* InAs (indium arsenide) (space group F-43m), C_As at the (111) intrinsic stacking fault, charge state -1: r²SCAN Bader charge on C at the site closest to the fault plane -1.36 e, distance between carbon and its closest atom, for C on the site nearest the fault plane 2.238 angstrom, Bader charge on C in the bulk-like region far from the fault -1.36 e, distance between C and its closest neighboring atom, far from the fault 2.236 angstrom
* dimerized Si(100) (2×1) fully covered by NH$_2$/H pairs, one per dimer, with the NH$_2$ groups in line along one side of the row, C atom (bonded to 3 H and In; one of 3 alike) of intact adsorbed InMe3, adsorbate coverage of 0.85 per nm²: r²SCAN on r²SCAN+rVV10 geometries net Bader charge of the carbon atom in the ground state -0.37 e, Bader atomic charge q(C) in the core-hole final state, hole charge counted -1.18 e, Bader electrons gained by the adsorbate upon core-hole creation (overestimates the charge transfer) 0.08, max–min spread in initial-state C 1s chemical shifts among like atoms 0.25 eV
* gaseous diethyltellurium (TeEt2), C atom (bonded to 2 H, C and Te; one of 2 alike), molecule in vacuo: r²SCAN on r²SCAN+rVV10 geometries net Bader charge of the carbon atom in the ground state -0.22 e, Bader atomic charge q(C) in the core-hole final state, hole charge counted -1.13 e
* bare (110)-oriented molybdenum surface, C atom (in C2H4; bonded to 2 H and C, and to 2 Mo of the surface) of the adsorbed product of the step Et* → CH2=CH2* + H* (earlier: Et is adsorbed alone), adsorbate coverage of 0.89 per nm²: r²SCAN on r²SCAN+rVV10 geometries (remark: the product may have lower forms) net Bader charge of the carbon atom in the ground state -0.38 e, Bader atomic charge q(C) in the core-hole final state, hole charge counted -1.21 e, Bader electrons gained by the adsorbate upon core-hole creation (overestimates the charge transfer) 0.71
* dehydrated amorphous SiO$_2$ surface exposing strained silicon atoms and bearing 1.4 free OH groups per square nanometer, C atom (in C6H15O3Si; bonded to 2 H, O and C; one of 3 alike) of reacted Si(OEt)4 (split into C6H15O3Si (on O) and C2H5O (on Si)), adsorbate coverage of 0.69 per nm²: r²SCAN on r²SCAN+rVV10 geometries (remark: one small patch, and a learned potential made the glass; the surface is metastable, as it has a lower form; other products may be lower) net Bader charge of the carbon atom in the ground state 0.48 e, Bader atomic charge q(C) in the core-hole final state, hole charge counted -0.57 e, Bader electrons gained by the adsorbate upon core-hole creation (overestimates the charge transfer) 0.07, max–min spread in initial-state C 1s chemical shifts among like atoms 0.26 eV
* gaseous (tert-butyl)tris(dimethylamido)tin (Sn(tBu)(NMe2)3), C atom (bonded to 3 H and C; one of 3 alike), molecule in vacuo: r²SCAN on r²SCAN+rVV10 geometries net Bader charge of the carbon atom in the ground state 0.06 e, Bader atomic charge q(C) in the core-hole final state, hole charge counted -1.07 e, max–min spread in initial-state C 1s chemical shifts among like atoms 0.09 eV
* clean (110)-oriented RuAl surface, C atom (bonded to 3 H and O) of intact adsorbed MeOH, adsorbate coverage of 1.00 per nm²: r²SCAN on r²SCAN+rVV10 geometries net Bader charge of the carbon atom in the ground state 0.43 e, Bader atomic charge q(C) in the core-hole final state, hole charge counted -0.65 e, Bader electrons gained by the adsorbate upon core-hole creation (overestimates the charge transfer) 0.41
* TaN(100) (cubic, clean, distorted), C atom (in C3H9Si; bonded to 3 H and Si; one of 3 alike) of reacted SiMe3(NMe2) (split into C3H9Si (on N) and C2H6N (on Ta)), adsorbate coverage of 0.65 per nm²: r²SCAN on r²SCAN+rVV10 geometries (remark: the thin slab distorts; the surface is metastable, as it has a lower form; other products may be lower) net Bader charge of the carbon atom in the ground state -0.74 e, Bader atomic charge q(C) in the core-hole final state, hole charge counted -1.43 e, Bader electrons gained by the adsorbate upon core-hole creation (overestimates the charge transfer) 0.42, max–min spread in initial-state C 1s chemical shifts among like atoms 0.15 eV
* clean a-InGaZnO$_4$ slab, C atom (bonded to 3 H and N; one of 8 alike) of intact adsorbed Hf(NMe2)4, adsorbate coverage of 0.86 per nm²: r²SCAN on r²SCAN+rVV10 geometries (remark: one small patch, and a learned potential made the glass; partly dissociated, with a bond stretched by over 18%) net Bader charge of the carbon atom in the ground state 0.41 e, Bader atomic charge q(C) in the core-hole final state, hole charge counted -0.73 e, Bader electrons gained by the adsorbate upon core-hole creation (overestimates the charge transfer) 0.20, max–min spread in initial-state C 1s chemical shifts among like atoms 0.67 eV
* 4H-silicon carbide, O$_{\mathrm{i}}$-C$_{\mathrm{Si}}$ pair, 4H phase, q = 0, Si and C lattice sites with 4 Si–C distances of 1.88–1.89 Å and 4 C–Si distances of 1.88–1.90 Å, respectively: r²SCAN Bader charge of one C atom 2.6 Å from the defect center -2.01 e, Bader charge of one Si atom 2.6 Å from the defect center 2.71 e, Bader charge of one C atom 2.8 Å from the defect center -2.76 e, Bader charge of one C atom 3.0 Å from the defect center -2.70 e, Bader charge of one C atom 3.4 Å from the defect center -2.75 e, Bader charge of one Si atom 3.5 Å from the defect center 2.71 e
* Ru(0001) surface with a 1/4 ML p(2×2) oxygen adlayer in hcp hollow sites, C atom (bonded to H, 2 C and Zr; one of 5 alike) of intact adsorbed ZrCp(NMe2)3, adsorbate coverage of 0.99 per nm²: r²SCAN on r²SCAN+rVV10 geometries net Bader charge of the carbon atom in the ground state -0.15 e, Bader atomic charge q(C) in the core-hole final state, hole charge counted -1.29 e, Bader electrons gained by the adsorbate upon core-hole creation (overestimates the charge transfer) 0.60, max–min spread in initial-state C 1s chemical shifts among like atoms 0.09 eV
* amorphous Al2O3 with 7.2 OH per nm², C atom (bonded to 3 H and N; one of 6 alike) of intact adsorbed Al(NMe2)3, coverage 0.90 per nm²: r²SCAN on r²SCAN+rVV10 geometries (remark: one small patch, and a learned potential made the glass; the surface is metastable, as it has a lower form; at best metastable, as a reacted form is lower; a bond of the surface opens) net Bader charge of the carbon atom in the ground state 0.47 e, Bader atomic charge q(C) in the core-hole final state, hole charge counted -0.75 e, Bader electrons gained by the adsorbate upon core-hole creation (overestimates the charge transfer) 0.07, max–min spread in initial-state C 1s chemical shifts among like atoms 0.35 eV
* gaseous pyrrole, C atom (bonded to H, N and C; one of 2 alike), molecule in vacuo: r²SCAN on r²SCAN+rVV10 geometries net Bader charge of the carbon atom in the ground state 0.35 e, Bader atomic charge q(C) in the core-hole final state, hole charge counted -0.74 e
* gaseous bis(cyclopentadienyl)dimethylzirconium (ZrCp2Me2), C atom (bonded to H, 2 C and Zr; one of 10 alike), molecule in vacuo: r²SCAN on r²SCAN+rVV10 geometries net Bader charge of the carbon atom in the ground state -0.24 e, Bader atomic charge q(C) in the core-hole final state, hole charge counted -1.29 e, max–min spread in initial-state C 1s chemical shifts among like atoms 0.09 eV
* O/TiN(111) (1 ML in bulk-continuation N sites, 1/3 of the O present as OH), C atom (in C7H18NSi, which has no bond to the surface; bonded to 3 H and Si; C-Si 1.85 Å; one of 2 alike) of reacted trimethyl(pyrrolidino)silane (turned into C7H18NSi (with H from the slab, with no bond to the surface)), adsorbate coverage of 1.08 per nm²: r²SCAN on r²SCAN+rVV10 geometries (remark: an idealized termination; other products may be lower) net Bader charge of the carbon atom in the ground state -0.81 e
* gaseous hexafluoroacetylacetone (enol) (Hhfac), C atom (bonded to 3 F and C; C-F 1.34 Å, C-C 1.52 Å), molecule in vacuo: r²SCAN on r²SCAN+rVV10 geometries net Bader charge of the carbon atom in the ground state 1.90 e, Bader atomic charge q(C) in the core-hole final state, hole charge counted 0.87 e
* (0001) surface of β-Si$_3$N$_4$ with NH$_2$ and NH coverages of 6.0 and 6.0 nm⁻², C atom (in C2H10HfN3; bonded to 3 H and N; one of 2 alike) of the adsorbed product of the step N-Hf(NH2)(NMe2)2* + NH3 → N-Hf(NH2)2(NMe2)* + HNMe2 (earlier: Hf(NMe2)4 binds at N-H and loses NMe2 as HNMe2, then NH3 replaces the grafted group's NMe2 with NH2, releasing HNMe2), adsorbate coverage of 0.67 per nm²: r²SCAN on r²SCAN+rVV10 geometries (remark: the product may have lower forms) net Bader charge of the carbon atom in the ground state 0.39 e, Bader atomic charge q(C) in the core-hole final state, hole charge counted -0.75 e, Bader electrons gained by the adsorbate upon core-hole creation (overestimates the charge transfer) 0.11, max–min spread in initial-state C 1s chemical shifts among like atoms 0.12 eV
* gaseous carbon monoxide (CO), C atom (bonded to O), molecule in vacuo: r²SCAN on r²SCAN+rVV10 geometries net Bader charge of the carbon atom in the ground state 1.15 e, Bader atomic charge q(C) in the core-hole final state, hole charge counted 1.26 e
* bare, unpassivated (-111) surface of the monoclinic polymorph of ZrO$_2$, C atom (in C5H7O2; bonded to H and 2 C) of reacted acetylacetone (enol) (split into C5H7O2 (on Zr) and H (on O)), adsorbate coverage of 0.75 per nm²: r²SCAN on r²SCAN+rVV10 geometries (remark: other products may be lower) net Bader charge of the carbon atom in the ground state 0.14 e, Bader atomic charge q(C) in the core-hole final state, hole charge counted -1.25 e, Bader electrons gained by the adsorbate upon core-hole creation (overestimates the charge transfer) 0.17
* hydroxylated (-111) face of monoclinic-phase HfO$_2$ bearing 2.3 terminal and 2.3 bridging OH groups per square nanometer, C atom (in C2H5S; bonded to 3 H and C) of the adsorbed product of the step OH* + EtSH → SEt* + H2O, adsorbate coverage of 0.76 per nm²: r²SCAN on r²SCAN+rVV10 geometries (remark: the product may have lower forms) net Bader charge of the carbon atom in the ground state 0.06 e, Bader atomic charge q(C) in the core-hole final state, hole charge counted -1.09 e, Bader electrons gained by the adsorbate upon core-hole creation (overestimates the charge transfer) 0.17
* bare Ir(111), C atom (bonded to H, N and C, and to Ir of the surface; one of 2 alike) of intact adsorbed pyridine, coverage 0.98 per nm²: r²SCAN on r²SCAN+rVV10 geometries net Bader charge of the carbon atom in the ground state 0.33 e, Bader atomic charge q(C) in the core-hole final state, hole charge counted -0.78 e, Bader electrons gained by the adsorbate upon core-hole creation (overestimates the charge transfer) 0.86
* GaP (space group F-43m), C on Ga's site at the intrinsic stacking fault on (111), charge +1: r²SCAN (VASP) Bader charge on C at the site closest to the fault plane -1.0 e, minimum C–P separation for the site nearest the fault plane 1.984 angstrom, distance of the C atom from its nominal position when occupying the site nearest the fault plane 0.03 angstrom, Bader charge on C in the bulk-like region far from the fault -1.0 e, shortest C–P bond length far from the fault 1.990 angstrom, off-center displacement of C far from the fault 0.00 angstrom
* bare (110)-oriented tungsten surface, C atom (in C6H5S; bonded to H and 2 C, and to W of the surface; C-C 1.44 to 1.47 Å, C-surface W 2.20 Å; one of 2 alike) of reacted PhSH (split into C6H5S (on W) and H (on W)), adsorbate coverage of 0.88 per nm²: r²SCAN on r²SCAN+rVV10 geometries (remark: other products may be lower) net Bader charge of the carbon atom in the ground state -0.15 e, Bader atomic charge q(C) in the core-hole final state, hole charge counted -1.27 e, Bader electrons gained by the adsorbate upon core-hole creation (overestimates the charge transfer) 0.87
* gaseous tris(dimethylamido)indium (In(NMe2)3), C atom (bonded to 3 H and N; one of 6 alike), molecule in vacuo: r²SCAN on r²SCAN+rVV10 geometries net Bader charge of the carbon atom in the ground state 0.40 e, Bader atomic charge q(C) in the core-hole final state, hole charge counted -0.74 e
* Al (space group Fm-3m), cleavage through a sheet of interstitial C in the (111) plane, 3.63 C per nm² or 1 per 4 primitive cells of the plane, neutral cell, cut between atomic planes 2.30 Å apart, with C on the relaxed surface after cleaving: r²SCAN partial charge on carbon from Bader analysis -2.90 e, nearest C–Al separation 1.844 angstrom, height of carbon relative to the outermost substrate atom -0.20 angstrom
* hydroxylated anatase TiO$_2$(001) at a terminal OH coverage of 4.7 nm⁻², C atom (in C6H19N2Si, which has no bond to the surface; bonded to 3 H and Si; C-Si 1.86 Å) of reacted SiMe2(NMe2)2 (turned into C6H19N2Si (with H from the slab, with no bond to the surface)), adsorbate coverage of 0.78 per nm²: r²SCAN on r²SCAN+rVV10 geometries (remark: the real surface's full reconstruction is left out; other products may be lower) net Bader charge of the carbon atom in the ground state -0.68 e, Bader atomic charge q(C) in the core-hole final state, hole charge counted -1.38 e, Bader electrons gained by the adsorbate upon core-hole creation (overestimates the charge transfer) 0.06
* (0001)-oriented wurtzite-phase ZnO, surface-hydroxylated to 5.6 bridging OH groups/nm², C atom (in C2F3O2; bonded to 3 F and C) of the adsorbed product of the step OH* + CF3COOH → O2CCF3* + H2O, adsorbate coverage of 0.92 per nm²: r²SCAN on r²SCAN+rVV10 geometries (remark: the slab has an unscreened polarization field; the product may have lower forms; less sure, as electrons probably drifted into a level that the hole pulls down) Bader atomic charge q(C) in the core-hole final state, hole charge counted 0.93 e, Bader electrons gained by the adsorbate upon core-hole creation (overestimates the charge transfer) 0.16
* bare (111)-oriented copper surface, C atom (bonded to 3 H and O) of intact adsorbed SiMe3(OMe), adsorbate coverage of 1.14 per nm²: r²SCAN on r²SCAN+rVV10 geometries net Bader charge of the carbon atom in the ground state 0.48 e, Bader atomic charge q(C) in the core-hole final state, hole charge counted -0.62 e, Bader electrons gained by the adsorbate upon core-hole creation (overestimates the charge transfer) 0.34
* bare Rh(111), C atom (bonded to 2 H, O and C; one of 4 alike) of intact adsorbed Si(OEt)4, coverage 1.01 per nm²: r²SCAN on r²SCAN+rVV10 geometries net Bader charge of the carbon atom in the ground state 0.44 e, max–min spread in initial-state C 1s chemical shifts among like atoms 0.44 eV
* adsorbate-free CoSi$_2$(111) cut to expose an intact Si-Co-Si sandwich layer, C atom (bonded to O and 2 C, and to Co of the surface) of intact adsorbed hexafluoroacetylacetone (enol), adsorbate coverage of 0.91 per nm²: r²SCAN on r²SCAN+rVV10 geometries net Bader charge of the carbon atom in the ground state 0.39 e, Bader atomic charge q(C) in the core-hole final state, hole charge counted -0.59 e, Bader electrons gained by the adsorbate upon core-hole creation (overestimates the charge transfer) 0.79
* bare TiSi$_2$ (001) substrate (C54 phase), C atom (bonded to 2 C and N; one of 2 alike) of intact adsorbed benzotriazole, adsorbate coverage of 0.64 per nm²: r²SCAN on r²SCAN+rVV10 geometries (remark: the thin slab distorts; the surface is metastable, as it has a lower form) net Bader charge of the carbon atom in the ground state 0.43 e, Bader atomic charge q(C) in the core-hole final state, hole charge counted -0.86 e, Bader electrons gained by the adsorbate upon core-hole creation (overestimates the charge transfer) 0.70, max–min spread in initial-state C 1s chemical shifts among like atoms 0.09 eV